Computed values

AgTi3S6 (R-3)
functional: r²SCAN
reflectance (450 nm): 27 %
reflectance (550 nm): 36 %
reflectance (633 nm): 32 %
reflectance (650 nm): 34 %